First-principles data

TaCoO3 [R-3, No. 148] by r2SCAN+rVV10 (remark: doubtful) => hole effective mass mh* harmonically averaged over directions 5.148 m0
NbAlSrBaO6 [F-43m, No. 216] by PBEsol (remark: doubtful) => hole effective mass mh* harmonically averaged over directions 1.151 m0
Tl3SCl [C2/m, No. 12] by rVV10 => hole effective mass mh* harmonically averaged over directions 0.474 m0, Voigt–Reuss–Hill shear modulus 6.27 GPa, E_VRH 17.26 GPa, Hill-averaged Poisson ratio 0.376, aggregate compressional wave velocity VP 2.087 km/s
Cd2HgZnTe4 [Amm2] by PBEsol (remark: doubtful: the gap is so narrow that the bands may be inverted) => hole effective mass mh* harmonically averaged over directions 0.074 m0
half-Heusler IrTiSb by MGGAC => hole effective mass mh* harmonically averaged over directions 0.594 m0
SnPb4Se4Te [R3m] by r2SCAN (remark: doubtful) => hole effective mass mh* harmonically averaged over directions 0.108 m0
AlGeP [P3m1, No. 156] by r2SCAN => hole effective mass mh* harmonically averaged over directions 0.181 m0
SnZnCuLiS2Se2 [P1, No. 1] by r2SCAN => hole effective mass mh* harmonically averaged over directions 0.502 m0, maximum phonon frequency at Γ (simulation cell) 398.4 cm-1, enthalpy of mixing ΔH_mix from the C2 end members Cu2ZnSnS2Se2 and Li2ZnSnS2Se2 1.907 meV/atom